Calculated properties

With PET-OMAD-S (machine-learned potential), we obtain for MgCu2SiTe4 (I-42m) an elastic stiffness coefficient c44 of 25.45 GPa, a ν_H of 0.346, a longitudinal sound velocity v_l (polycrystalline) of 3.762 km s⁻¹, a transverse elastic wave velocity in the polycrystal of 1.824 km s⁻¹ and a Debye temperature from elastic constants of 202.6 K.
With MACE-MPA-0 (machine-learned potential), we obtain for AlIrMo2Ru4 (R-3m) an elastic stiffness coefficient c44 of 90.88 GPa, a ν_H of 0.342, a longitudinal sound velocity v_l (polycrystalline) of 6.359 km s⁻¹, a transverse elastic wave velocity in the polycrystal of 3.114 km s⁻¹ and a Debye temperature from elastic constants of 425.8 K.
With DFT-PBEsol, we obtain for BeHgSn2As4 (I-42m) an elastic stiffness coefficient c44 of 41.25 GPa, a ν_H of 0.279, a longitudinal sound velocity v_l (polycrystalline) of 4.072 km s⁻¹, a transverse elastic wave velocity in the polycrystal of 2.255 km s⁻¹ and a Debye temperature from elastic constants of 256.8 K.
Calculations on ordered Ba0.5Sr0.5F (R-3m) with HSE12s yield an elastic stiffness coefficient c44 of 18.35 GPa, a ν_H of 0.297, a longitudinal sound velocity v_l (polycrystalline) of 3.894 km s⁻¹, a transverse elastic wave velocity in the polycrystal of 2.092 km s⁻¹ and a Debye temperature from elastic constants of 228.0 K.